GaAlS$_3$ (space group No. 167) by PBE+D3(BJ) (remark: doubtful: it includes the strain energy of another functional's geometry) → enthalpy of formation -0.85 eV atom⁻¹
C54-titanium disilicide, +2% uniaxial strain along [010] by r2SCAN → density of electronic states g(E) within roughly 0.2 eV on either side of the Fermi level 0.344 states/eV per atom